DFT results

DFT-r2SCAN predicts that benitoite-type CaKP₃O₉ has an in-plane (ab) electron effective mass of 0.53 m_e and an electron effective mass along [001] of 0.59 m_e.